| formula | system | method | remark | mean nearest-neighbor distance of Zr [Å] | displacement of Zr from the lattice site [Å] | mean nearest-neighbor distance of the replaced atom in the undoped host [Å] |
|---|---|---|---|---|---|---|
| Zr-doped 2H-MoS2 (P63/mmc, 12.5% of Mo sites substituted, 2.3×10²¹ cm⁻³) | bulk layered crystal, neutral periodic doping, lattice not relaxed after doping (undoped r2SCAN+rVV10), site symmetry -6m2 | r2SCAN+rVV10 | not checked against measurements | 2.482 | 0.00 | 2.405 |
| 2H-WS2 (P63/mmc) substitutionally doped with zirconium to 7.7×10²⁰ cm⁻³ (4.17% of the tungsten sites) | bulk layered crystal, neutral periodic doping, lattice not relaxed after doping (undoped r2SCAN+rVV10), site symmetry -6m2 | r2SCAN+rVV10 | not checked against measurements | 2.509 | 0.00 | 2.409 |